PBEsol gives a kink in the step along [1-11] on the (110) surface of W in Im-3m (unreconstructed, from the vicinal (11 7 -2) surface with kinks 7.3 Å apart and terraces 8.7 Å wide, for the W atom with 13 neighbours within 3.28 Å) a displacement u⊥ from the bulk lattice site (normal to the vicinal plane, positive outwards) of 0.00 Å, an average relative bond-length change Δd/d_bulk of -0.8 % and an occupied d-band center relative to the Fermi level of -3.10 eV.
RPBE//rev-vdW-DF2 gives SiH4 on Mo(110) in the presence of preadsorbed acac (2.3 ligands/nm²) (1.75 nm² cell, acac: acetylacetonate) (remark: the same calculation in rev-vdW-DF2 missed its lab check on clean surfaces; an adsorbed state may be short-lived; it may split as it lands; the layer has a lower arrangement that the search missed) a ΔE_ads (negative for stable adsorption) of -1.27 eV.